Computed values

InTi6Hf (space group P-6m2) / DFT-r2SCAN / DOS within ~0.4 eV of E_F: 1.076 states/eV per atom
SnPt2SrSi (space group P4/nmm) / WC (remark: doubtful: the cells may differ in a second way, such as a distortion that only some of them made, so their differences needn't come from the stated change) / DOS within ~0.4 eV of E_F: 0.441 states/eV per atom